crystal  space group  system  theory  remark  result
amorphous SiO2 with a surface OH density of 4.1 nm⁻²  -  surface O atom (bonded to Si, and to Sb of the adsorbate; 0.4 Å below the adsorbate-free surface's top heavy atom; one of 2 alike) beside the adsorbed product of the step O-H* + O-SbCl2* → (O)2SbCl* + HCl (earlier: SbCl3 binds at O-H and loses Cl as HCl), coverage 0.69 × 10¹⁴ cm⁻²  r²SCAN on r²SCAN+rVV10 geometries  one small patch, and a learned potential made the glass; the surface is metastable, as it has a lower form; the product may have lower forms  O Bader charge (ground state) -1.45 e; initial-state O 1s CLS range over like atoms (max − min) 0.09 eV
hafnium silicate  I4_1/amd, no. 141  defect pair of a boron-on-silicon substitution and a missing oxygen atom (B_Si–v_O), q = +1  r²SCAN  -  Bader effective charge of an individual O atom at a distance of 3.3 Å from the defect center -1.49 e; Bader effective charge of an individual Hf atom at a distance of 3.4 Å from the defect center 2.73 e; Bader effective charge of an individual Hf atom at a distance of 3.8 Å from the defect center 2.73 e; average net Bader charge of 4 oxygen atoms at a distance of 3.9 Å from the defect centre -1.48 e; Bader effective charge of an individual O atom at a distance of 4.0 Å from the defect center -1.48 e; Bader effective charge of an individual Si atom at a distance of 4.9 Å from the defect center 3.18 e
alpha-Al2O3  R-3c  Mg on Al's site next to N on O's site, charge +2  r²SCAN  -  Bader effective charge of an individual O atom at a distance of 1.7 Å from the defect center -1.08 e; Bader effective charge of an individual Al atom at a distance of 2.2 Å from the defect center 2.49 e; Bader effective charge of an individual O atom at a distance of 2.2 Å from the defect center -1.10 e; Bader effective charge of an individual O atom at a distance of 2.3 Å from the defect center -1.66 e; Bader effective charge of an individual Al atom at a distance of 2.4 Å from the defect center 2.50 e; Bader effective charge of an individual O atom at a distance of 2.4 Å from the defect center -1.65 e
hydroxylated hexagonal La2O3(0001), with 10.0 OH per nm²  -  surface O atom (bonded to 3 La, and to Zr of the adsorbate; 0.1 Å below the adsorbate-free surface's top heavy atom) beside the adsorbed product of the step O-H* + O-Zr(C5H5)(NMe2)2* → (O)2Zr(C5H5)(NMe2)* + HNMe2 (earlier: ZrCp(NMe2)3 binds at O-H and loses NMe2 as HNMe2), coverage 0.83 per nm²  r²SCAN on r²SCAN+rVV10 geometries  one of several forms of this termination; the surface is metastable, as it has a lower form; the product may have lower forms; a little less sure, as it converged slowly  O Bader charge (core-hole state, incl. hole charge) -0.80 e
bare m-HfO2(-111) surface  -  O atom (bonded to H and C, and to Hf of the surface; donating an H bond to O) of intact adsorbed CF3COOH, coverage 0.76 × 10¹⁴ cm⁻²  r²SCAN on r²SCAN+rVV10 geometries  at best metastable, as a reacted form is lower; a bond of the surface opens  O Bader charge (ground state) -1.22 e; O Bader charge (core-hole state, incl. hole charge) -0.95 e; increase in the adsorbate's Bader electron population with the core hole (an overestimate of the charge transfer) 0.30
chlorinated rutile TiO2(110), with 2.6 terminal Cl and 2.6 bridging Cl per nm²  -  surface O atom (bonded to H and 2 Ti; donating an H bond to Br; 1.2 Å below the adsorbate-free surface's top heavy atom) beside reacted HBr (split into Br (on Ti) and H (on O)), coverage 0.87 × 10¹⁴ cm⁻²  r²SCAN on r²SCAN+rVV10 geometries  other products may be lower  O Bader charge (ground state) -1.23 e; O Bader charge (core-hole state, incl. hole charge) -0.83 e
β-Si3N4(0001) with 6.0 Si-H and 6.0 NH per nm²  -  O atom (bonded to Si of the surface; accepting an H bond from N) of reacted O3 (split into OH (with H from the slab, on Si), O (on Si) and O (on N)), coverage 0.67 × 10¹⁴ cm⁻²  r²SCAN on r²SCAN+rVV10 geometries  other products may be lower  O Bader charge (ground state) -1.19 e
amorphous Al2O3 between W(110) electrodes with 6.2 more O per nm²  -  O atom (bonded to 2 Al at 1.84 to 1.88 Å and 2 W at 2.14 to 2.23 Å; 2.8 Å from the defect's centre; 1.7 Å into the amorphous Al2O3 from the electrode's outer plane) at H on O's site (1.5 Å into the amorphous Al2O3 from the electrode's outer plane) in a stack  r²SCAN  one small model of the interface; the stack has a lower, rebuilt form; includes a wider rearrangement of the stack; atoms move off their sites  O Bader charge (ground state) -1.55 e; screening charge (electrons gained) on the core-hole atom in bands within roughly 1 eV of E_F -0.01
hydroxylated (010) face of beta-Ga2O3 bearing 5.8 terminal and 5.8 bridging OH groups per square nanometer  -  surface O atom (bonded to 2 Ga, and to Zr of the adsorbate; 1.6 Å below the adsorbate-free surface's top heavy atom) beside the adsorbed product of the step O-H* + ZrCp(NMe2)3 → O-Zr(C5H5)(NMe2)2* + HNMe2, coverage 0.73 × 10¹⁴ cm⁻²  r²SCAN on r²SCAN+rVV10 geometries  the product may have lower forms  O Bader charge (ground state) -1.30 e; O Bader charge (core-hole state, incl. hole charge) -0.79 e
diniobium nitride  P-31m, no. 162  O_i diffusion, at the top of the highest barrier on the 3D diffusion pathway, 4 Nb and 3 N neighboring O  r²SCAN  -  Bader charge on O -1.24 e; Bader atomic volume of oxygen 8.8 Å3
(111) surface of TiN with a full NH overlayer where the next nitrogen layer would lie  -  O atom (in C4H10AlO; bonded to C and Al; accepting an H bond from N) of the adsorbed product of the step N-H* + AlMe2(OiPr) → N-AlMe(OiPr)* + CH4, coverage 1.08 × 10¹⁴ cm⁻²  r²SCAN on r²SCAN+rVV10 geometries  an idealized termination; the product may have lower forms; the hole is probably overscreened in this small cell  O Bader charge (core-hole state, incl. hole charge) -0.79 e; increase in the adsorbate's Bader electron population with the core hole (an overestimate of the charge transfer) 0.24
zinc-blende InP  F-43m  N on P's site next to O on P's site, charge +1, atom: O with 3 In at 2.22 to 2.23 Å, part of the defect  r²SCAN  -  net Bader charge on O in the ground state -1.13 e
Si(100)-(2×1), with one H on each dimer atom  -  O atom (in C6H14O3V; bonded to C and V; one of 2 alike) of the adsorbed product of the step Si-H* + VO(OiPr)3 → Si-VO(OiPr)2* + iPrOH, coverage 0.85 per nm²  r²SCAN on r²SCAN+rVV10 geometries  the product may have lower forms  O Bader charge (ground state) -1.08 e
alpha-quartz germania  -  defect pair of a hafnium-on-germanium substitution and hydrogen in an interstitial position (Hf_Ge–H_i), q = +1  r²SCAN  -  Bader effective charge of an individual O atom at a distance of 3.4 Å from the defect center -1.25 e; Bader effective charge of an individual Ge atom at a distance of 3.5 Å from the defect center 2.51 e; Bader effective charge of an individual O atom at a distance of 3.6 Å from the defect center -1.25 e; Bader effective charge of an individual Ge atom at a distance of 3.7 Å from the defect center 2.52 e; Bader effective charge of an individual O atom at a distance of 3.9 Å from the defect center -1.26 e; Bader effective charge of an individual Ge atom at a distance of 4.3 Å from the defect center 2.53 e
ordered Hf0.5Zr0.5O2  Pc, no. 7  defect pair of a nitrogen-on-oxygen substitution and a scandium-on-hafnium substitution (N_O–Sc_Hf), 0 charge state, polar o-phase, Hf and Zr ordered on alternate (001) planes, O site with O–Hf = 2.04–2.13 Å (×2) and O–Zr = 2.17 Å (×1)  r²SCAN  -  Bader effective charge of an individual O atom at a distance of 4.0 Å from the defect center -1.32 e; Bader effective charge of an individual O atom at a distance of 4.2 Å from the defect center -1.35 e; Bader effective charge of an individual O atom at a distance of 4.8 Å from the defect center -1.34 e
baddeleyite (zirconium dioxide)  -  defect pair of a calcium-on-zirconium substitution and a missing oxygen atom (Ca_Zr–v_O), charge state 0, at the O site coordinated by 3 Zr at 2.05–2.16 Å  r²SCAN  -  average net Bader charge of 3 oxygen atoms at a distance of 3.2 Å from the defect centre -1.36 e; Bader effective charge of an individual Zr atom at a distance of 3.2 Å from the defect center 2.62 e; Bader effective charge of an individual O atom at a distance of 3.3 Å from the defect center -1.37 e; Bader effective charge of an individual Zr atom at a distance of 3.8 Å from the defect center 2.66 e; Bader effective charge of an individual O atom at a distance of 4.1 Å from the defect center -1.36 e; Bader effective charge of an individual O atom at a distance of 5.1 Å from the defect center -1.34 e
bare W(110)  -  O atom (bonded to C) of intact adsorbed tricarbonyl(1,3-cyclohexadiene)ruthenium, coverage 0.88 per nm²  r²SCAN on r²SCAN+rVV10 geometries  partly dissociated, with a bond stretched by over 18%; a charge-transfer final state, so the main line may lie higher  O Bader charge (core-hole state, incl. hole charge) -0.73 e; increase in the adsorbate's Bader electron population with the core hole (an overestimate of the charge transfer) 0.90
amorphous InGaZnO4 with a surface OH density of 6.9 nm⁻²  -  surface O atom (bonded to Ga, and to W of the adsorbate; 0.6 Å below the adsorbate-free surface's top heavy atom) beside the adsorbed product of the step O-W(NtBu)2(NMe2)* + H2O → O-W(NtBu)2(OH)* + HNMe2 (earlier: W(NtBu)2(NMe2)2 binds at O-H and loses NMe2 as HNMe2), coverage 0.86 × 10¹⁴ cm⁻²  r²SCAN on r²SCAN+rVV10 geometries  one small patch, and a learned potential made the glass; the surface is metastable, as it has a lower form; the product may have lower forms  O Bader charge (ground state) -1.16 e; O Bader charge (core-hole state, incl. hole charge) -0.72 e